Computed values

| Crystal | Space group | Theory | Volume [Å³/atom] |
|---|---|---|---|
| orthorhombic ZnPb$_{3}$O$_{4}$ | Pmm2, orthorhombic | rVV10 | 19.3 |